Calculated properties

[DFT-r2SCAN] KAlSb in C2/m: ΔE_f = -0.43 eV per atom
[DFT-r2SCAN] MnMoIr6 in P-6m2, (1,1) superlattice: magnetic moment = 0.35 Bohr magnetons per atom